{"compound": "Si(100)-(2×1) with F-saturated dimers (1 F on each dimer Si)", "system": "one impact of a neutral 25 eV H atom, incident along the normal, on a line that passes 1.31 Å from Si 2.5 Å below the top and 0.63 Å from Si 3.9 Å below the top, slab at 0 K, at the moment of the greatest force on the projectile", "method": "r²SCAN molecular dynamics", "remark": "one trajectory, not a mean", "force felt by the impacting particle [eV/Å]": 76.7, "distance from the impinging particle to its closest silicon neighbor [Å]": 0.76, "projectile depth d below the host's uppermost atom (d < 0 above it) [Å]": 6.18, "E_k(projectile) [eV]": 4.56}
{"compound": "clean W(100) surface", "system": "one impact of a neutral 25 eV He atom, incident along the normal, on a line that passes 0.70 Å from W at the top and 1.64 Å from W 1.5 Å below the top, slab at 0 K, at the moment of the greatest force on the projectile", "method": "r²SCAN molecular dynamics", "remark": "one trajectory, not a mean", "force felt by the impacting particle [eV/Å]": 69.4, "distance from the impinging particle to its closest tungsten neighbor [Å]": 1.09, "projectile depth d below the host's uppermost atom (d < 0 above it) [Å]": -0.75, "E_k(projectile) [eV]": 9.89}
{"compound": "fluorinated monoclinic HfO2(-111), with 18.3 F per nm²", "system": "one impact of a neutral 25 eV Ar atom, incident along the normal, aimed at a point 0.1 Å from the middle of the widest gap between the top atoms, on a line that passes 1.73 Å from F 1.0 Å above the top and 1.85 Å from F 0.3 Å above the top, slab at 0 K, at the moment of the greatest force on the projectile", "method": "r²SCAN molecular dynamics", "remark": "one trajectory, not a mean", "force felt by the impacting particle [eV/Å]": 59.5, "distance from the impinging particle to its closest hafnium neighbor [Å]": 1.64, "projectile depth d below the host's uppermost atom (d < 0 above it) [Å]": -1.03, "E_k(projectile) [eV]": 3.56}
{"compound": "(0001) surface of graphite", "system": "one impact of a neutral 14 eV Ar atom, incident at 60° from the normal, on a line that passes 1.38 Å from C at the top and 1.31 Å from C at the top, slab at 0 K, at the moment of the greatest force on the projectile", "method": "r²SCAN molecular dynamics", "remark": "one trajectory, not a mean", "force felt by the impacting particle [eV/Å]": 7.3, "distance from the impinging particle to its closest carbon neighbor [Å]": 2.19, "projectile depth d below the host's uppermost atom (d < 0 above it) [Å]": -1.95, "E_k(projectile) [eV]": 10.39}
{"compound": "bare Mo(110)", "system": "one impact of a neutral 25 eV Ar atom, incident along the normal, aimed at a point 0.1 Å from the middle of the widest gap between the top atoms, on a line that passes 1.56 Å from Mo at the top and 1.72 Å from Mo at the top, slab at 0 K, at the moment of the greatest force on the projectile", "method": "r²SCAN molecular dynamics", "remark": "one trajectory, not a mean", "force felt by the impacting particle [eV/Å]": 20.0, "distance from the impinging particle to its closest molybdenum neighbor [Å]": 1.80, "projectile depth d below the host's uppermost atom (d < 0 above it) [Å]": -0.70, "E_k(projectile) [eV]": 9.79}
{"compound": "clean Pt(111) surface", "system": "one impact of a neutral 6.8 eV Xe atom, incident at 30° from the normal, on a line that passes 1.53 Å from Pt at the top and 1.72 Å from Pt at the top, slab at 0 K, at the moment of the greatest force on the projectile", "method": "r²SCAN molecular dynamics", "remark": "one trajectory, not a mean", "force felt by the impacting particle [eV/Å]": 10.4, "distance from the impinging particle to its closest platinum neighbor [Å]": 2.20, "projectile depth d below the host's uppermost atom (d < 0 above it) [Å]": -1.87, "E_k(projectile) [eV]": 3.42}
{"compound": "1L-MoS2", "system": "one impact of a neutral 15 eV Ar atom, incident along the normal, aimed at a point 0.1 Å from the highest atom, which is S, on a line that passes 0.10 Å from S at the top and 1.73 Å from Mo 1.6 Å below the top, slab at 0 K, at the moment of the greatest force on the projectile", "method": "r²SCAN molecular dynamics", "remark": "one trajectory, not a mean", "force felt by the impacting particle [eV/Å]": 17.3, "distance from the impinging particle to its closest sulfur neighbor [Å]": 1.80, "projectile depth d below the host's uppermost atom (d < 0 above it) [Å]": -1.56, "E_k(projectile) [eV]": 4.99}
{"compound": "clean Cu(111) surface", "system": "one impact of a neutral 25 eV H atom, incident along the normal, aimed at a point 0.1 Å from the highest Cu atom, on a line that passes 0.10 Å from Cu at the top and 1.36 Å from Cu 2.1 Å below the top, slab at 0 K, at the moment of the greatest force on the projectile", "method": "r²SCAN molecular dynamics", "remark": "the pseudopotentials make the closest collision's repulsion too high; one trajectory, not a mean; leaves out the loss to the electrons, which may be larger", "force felt by the impacting particle [eV/Å]": 151.2, "distance from the impinging particle to its closest copper neighbor [Å]": 0.68, "projectile depth d below the host's uppermost atom (d < 0 above it) [Å]": -0.66, "E_k(projectile) [eV]": 0.63}
{"compound": "amorphous SiO2 with 1.4 free OH per nm²", "system": "one impact of a neutral 15 eV Ar atom, incident along the normal, aimed at a point 0.1 Å from the middle of the widest gap between the top atoms, on a line that passes 0.78 Å from O 3.4 Å below the top and 1.48 Å from Si 3.7 Å below the top, slab at 0 K, at the moment of the greatest force on the projectile", "method": "r²SCAN molecular dynamics", "remark": "one trajectory, not a mean; a learned potential made the glass", "force felt by the impacting particle [eV/Å]": 14.4, "distance from the impinging particle to its closest oxygen neighbor [Å]": 1.91, "projectile depth d below the host's uppermost atom (d < 0 above it) [Å]": 1.94}
{"compound": "(100)-oriented Si0.5Ge0.5 (2×1 surface reconstruction, termination of 1 Cl/dimer atom)", "system": "one impact of a neutral 25 eV Ar atom, incident along the normal, aimed at a point 0.1 Å from the middle of the widest gap between the top atoms, on a line that passes 1.85 Å from Ge 1.2 Å below the top and 0.23 Å from Ge 2.5 Å below the top, slab at 0 K, at the moment of the greatest force on the projectile", "method": "r²SCAN molecular dynamics", "remark": "one trajectory, not a mean", "force felt by the impacting particle [eV/Å]": 37.2, "distance from the impinging particle to its closest germanium neighbor [Å]": 1.60, "projectile depth d below the host's uppermost atom (d < 0 above it) [Å]": 1.09, "E_k(projectile) [eV]": 3.41}